r2SCAN run on SmGaSb2 (C2221, #20) finished: formation energy from the elements = -0.75 eV atom⁻¹